Calculated properties

[a collision-limit estimate on CCSD(T)//PBE0-D3(BJ)] gas-phase reaction VCl3(OH) → VCl3 + OH (remark: not checked against measurements; the program warned about an electronic state): log10 of an upper bound on the high-pressure rate constant in s⁻¹ (200 °C) = -21.8, log10 of an upper bound on the high-pressure rate constant in s⁻¹ (300 °C) = -15.0, log10 of an upper bound on the high-pressure rate constant in s⁻¹ (400 °C) = -10.2
[optB88-vdW on rev-vdW-DF2 geometries] Si(111), with one OH on each top Si atom, ordered monolayer of the silanetriol C12H28O3Si (O-H* + R-Si(OH)3 → O-Si(OH)2R* + H2O, R = dodecyl), 3.91 molecules per nm², 2 per cell (remark: not checked against measurements; the silanes aren't cross-linked): reaction energy per molecule (from the uncoated surface and the gas, negative if favourable) = -2.26 eV
[HISS] monoclinic HfO2 (space group P21/c, no. 14), Sn–H defect pair (Sn_{Hf}–H_{i}), total spin moment of 1 μB in the -2 charge state and 0 μB in the -3 charge state (remark: one charge is never the lowest (negative U); the pair isn't bound at some charges; the host also self-traps holes; such values missed their lab check): emission width at 0 K (hole capture at charge -3) = 0.53 eV
[transition-state theory on RPBE with r2SCAN+rVV10's prefactor] single Nb adatom at a triangular-microfacet step edge (B step) on the (111) face of Ir (remark: the same calculation in r2SCAN+rVV10 missed its lab check on barriers): rate per path of hopping on the terrace (25 °C) = 47000 s⁻¹, rate per path of hopping on the terrace (100 °C) = 1.7e+06 s⁻¹, rate per path of hopping on the terrace (250 °C) = 1.1e+08 s⁻¹, rate per path of hopping on the terrace (400 °C) = 1.1e+09 s⁻¹
[PBEsol on HSE06 geometries] wurtzite GaN (space group P63mc, no. 186), B–Be defect pair (B_{Ga}–Be_{i}), charge +1, spin 1/2, about Cs symmetry, nucleus: Ga with 4 N at 1.93 to 1.95 Å, 4.81 Å from the atom with the most spin, mean of 2 alike (remark: this charge is never the stable one; the isotropic part lacks core polarization): isotropic ⁶⁹Ga hyperfine coupling a = 57.5 MHz, axial ⁶⁹Ga hyperfine coupling b (A∥ = a + 2b) = 2.07 MHz
[DD-r2SCAN] c-BN, C–Mg defect pair (C_{B}–Mg_{B}), energetically preferred configuration in each charge state (remark: not checked against measurements): transition level above valence band (0/-2) = 6.03 eV, pressure coefficient of the transition level's height above the valence band (0/-2) = 17 meV/GPa, pressure coefficient of the transition level's depth below the conduction band (0/-2) = -13 meV/GPa
[LDA + Kubo-Greenwood on PBEsol geometries] Ru (space group P63/mmc, no. 194), randomly distributed substitutional Zr on Ru sites, defect-to-lattice-site ratio 6.2:100, frozen ions, orientationally averaged: residual resistivity = 27.5 μΩ cm, residual resistivity per defect concentration = 4.4 μΩ cm per % of sites
[DD-r2SCAN] alpha-quartz SiO2, oxygen divacancy (V_{O}–V_{O}), total spin moment of 0 μB in the +2 charge state and 1 μB in the +1 charge state (remark: one charge is never the lowest (negative U); an unsure charge correction; the carrier changes its orbital on the way; such barriers missed their lab check, and real ones can be far lower): Marcus capture barrier (hole capture at charge +1) = 1.68 eV
[PBEsol ΔSCF on r2SCAN+rVV10 geometries] anatase TiO2(001) hydroxylated to 4.7 terminal OH groups/nm², C atom (in C6H16N2Ti; bonded to 3 H and N; 2.2 Å above the adsorbate-free surface's top heavy atom) of the adsorbed product of the step O-H* + O-Ti(NEtMe)3* → (O)2Ti(NEtMe)2* + HNEtMe (earlier: Ti(NEtMe)4 binds at O-H and loses NEtMe as HNEtMe), adsorbed at a surface density of 0.78 × 10¹⁴ per cm² (remark: its lab check passed, but had no case like this; the real surface's full reconstruction is left out; the product may have lower forms): core-level C 1s binding energy (from the vacuum level of the adsorbate-free surface, calibrated to one measured line) = 290.49 eV
[binary-encounter-Bethe (BEB) theory on G0W0 levels//ωB97X-D3(BJ)] gaseous InMe(OMe)2, name: dimethoxo(methyl)indium (remark: not checked against measurements): total electron-impact ionization cross section at 10 eV = 0.0568 Å², total electron-impact ionization cross section at 12 eV = 0.787 Å², total electron-impact ionization cross section at 15 eV = 2.26 Å², total electron-impact ionization cross section at 20 eV = 5.92 Å², total electron-impact ionization cross section at 30 eV = 11.3 Å², total electron-impact ionization cross section at 50 eV = 16.1 Å²
[HSE06-D3(BJ)//r2SCAN+rVV10] Si0.5Ge0.5(100)-(2×1), with one H on each dimer atom, etch step (*Ge)2(*SiH)Ge• + Br2(g) → (*Ge)2(*SiH)GeBr + Br(g) (the dangling bond taking Br from Br2), 1.22 nm² cell (remark: this method missed its lab check on barriers; a higher saddle may lie on the way; its electronic state is in doubt; no saddle was found; one random arrangement of the alloy; other bonds change too; semilocal DFT tends to lower or remove radicals' barriers; the by-product is still bonded): overall barrier (largest rise from any state to a later one, desorption included) = 0.91 eV
[ωB97X-D3(BJ)] gaseous RuH4: dipole moment = 2.78 D
[DD-PBE0 on HSE06 geometries] cubic Y2O3 (space group Ia-3, no. 206), oxygen–yttrium divacancy (V_{O}–V_{Y}), charge -2, spin 1/2, on the Y site with 6 O at a mean 2.28 Å, about C1 symmetry, nucleus: O with 4 Y at 2.28 to 2.30 Å, 4.58 Å from the atom with the most spin: isotropic ¹⁷O hyperfine coupling a = -11.3 MHz, axial ¹⁷O hyperfine coupling b (A∥ = a + 2b) = -1.88 MHz, quadrupole coupling eQVzz/h of ¹⁷O = -1.05 MHz, net spin on the atom (in its Voronoi cell) = 0.040 electrons
[DD-PBE0 on HSE06 geometries] HfZrO4 (space group Pc, no. 7), N–Sr defect pair (N_{O}–Sr_{Hf}), polar orthorhombic phase, Hf and Zr in alternate (001) planes, charge +2, spin 1/2, on the O site with 2 Hf and 1 Zr at a mean 2.11 Å, about C1 symmetry, nucleus: O with 1 N at 1.32 Å, 1 Hf at 2.17 Å, 1 Zr at 2.44 Å and 1 Sr at 2.49 Å, 1.32 Å from the atom with the most spin: isotropic ¹⁷O hyperfine coupling a = -15.5 MHz, axial ¹⁷O hyperfine coupling b (A∥ = a + 2b) = -32.4 MHz, quadrupole coupling eQVzz/h of ¹⁷O = -11.9 MHz, net spin on the atom (in its Voronoi cell) = 0.178 electrons
[r2SCAN+rVV10//rev-vdW-DF2] the reaction SiI3CH3* → CH3* + SiI3* on Si-terminated HfSi(210) (axes b < c < a) (remark: the same calculation in rev-vdW-DF2 missed its lab check; an adsorbate has partly split; it probably has a faster way to split; only an estimate, as no saddle converged): activation barrier from the adsorbed reactant = 0.95 eV
[rev-vdW-DF2] N2H4* + F* → NH2NH* + HF* over Rh(111) at an F precoverage of 9.9 per nm², 1.01 nm² surface supercell (remark: this method missed its lab check on clean surfaces' barriers): activation barrier from the separately adsorbed reactants = 0.62 eV
[HSE06 ΔSCF on r2SCAN+rVV10 geometries] bare 4H-SiC(11-20), Hf atom (bonded to 4 N, and to C of the surface) of intact adsorbed Hf(NMe2)4, adsorbed at a surface density of 0.93 × 10¹⁴ per cm² (remark: not checked against measurements; partly dissociated, with a bond stretched by over 18%; less sure, as electrons probably drifted into a level that the hole pulls down; less sure for a transition metal in a compound): core-level Hf 4f7/2 binding-energy shift (relative to Hf bonded to 4 N in gaseous Hf(NMe2)4) = 2.18 eV
[r²SCAN] Ru on the Al site at the Σ11 (113)[1-10] symmetric tilt grain boundary in L1_2 Al3Sc, Al substitutional site, 2.5 Å off the boundary plane, 1 solute/1.11 nm² (remark: not checked against measurements): segregation energy from a substitutional site in bulk Al3Sc (negative if bound) = 0.33 eV
[HSE] antiferrodistortive SrTiO3, Au on the Ti site, charge 0, spin 1/2, about C1 symmetry, nucleus: O with 1 Ti at 1.95 Å, 1 Au at 1.99 Å and 3 Sr at 2.63 to 2.81 Å, 1.99 Å from the atom with the most spin (remark: this charge is never the stable one; some of the distortion may be the host's own): net p spin on the atom (in its PAW sphere) = 0.021 electrons
[binary-encounter-Bethe (BEB) theory on Hartree-Fock orbitals with an ωB97M-V threshold] gaseous RuHCl2, name: dichlorohydridoruthenium (remark: not checked against measurements): electron-impact ionization rate coefficient (Maxwellian electrons, kT = 2 eV) = 1.8e-16 m³/s, electron-impact ionization rate coefficient (Maxwellian electrons, kT = 3 eV) = 1.8e-15 m³/s
[r2SCAN+rVV10] polar orthorhombic (Pca21) Hf0.5Zr0.5O2 with Sc on 6.25% of the cation sites and Cl on 3.12% of the anion sites, stress-free, one quasi-random Hf15Zr15Sc2O62Cl2 cell (remark: not checked against measurements): Hill bulk modulus = 204 GPa, Hill shear modulus = 107 GPa
[r²SCAN] tetragonal (P42/nmc) Hf0.5Zr0.5O2 with Tb on 18.8% of the cation sites and compensating vacancies on 4.69% of the O sites, stress-free, one quasi-random Hf13Zr13Tb6O61 cell (remark: not checked against measurements; the tetragonal cell is distorted, and is tetragonal only on average; nearer to cubic than to tetragonal): mean optical permittivity = 4.73
[RPBE//r2SCAN+rVV10] α-AlF3(01-12) with one added AlF3 unit, ligand transfer F* + Hacac → acac* + HF, which hands acac to the added Al atom (originally bonded to 5 F), 1.92 nm² cell (remark: r2SCAN+rVV10 missed its lab check on barriers; a higher saddle may lie on the way; a lower path may exist; the barrier may be largely the molecule's release from another site; the saddle may be that of another motion): transition-state energy (relative to the separated reactants) = 0.50 eV, reverse barrier (from the adsorbed products) = 0.48 eV
[ωB97M-V/SMD//B3LYP-D4] NH3-assisted H2O2 oxidation of the Si-Si bond of the Si model cluster SiF3-SiH3 in aqueous solution, nonconcerted oxidation, 3 additional explicit H₂O, 1 M preformed etchant complex (remark: this method missed its lab check; the change with temperature is unreliable; a deeper minimum may come first, from which it would be higher): Gibbs energy barrier at 80 °C (largest rise from the reactants or any minimum reached first) = 43.3 kJ/mol, log10 of the Eyring rate per bond in s⁻¹ (80 °C, 1 mol/L of preassociated etchant) = 6.5